DFT results

PBEsol on HSE06 geometries run on gallium(III) arsenide (GaAs), Ga vacancy neighboring Si at the Ga position, charge -1, spin 1/2, about C1 symmetry, nucleus: As with 3 Ga at 2.42 to 2.46 Å, 3.6 Å from the atom with the most spin (remark: the isotropic part lacks core polarization; in a test radical the isotropic part was over 25% off the all-electron value) finished: Fermi contact hyperfine constant of ⁷⁵As = 172 MHz, axial component T of the As-75 hyperfine tensor (A∥ = a_iso + 2T) = 30.6 MHz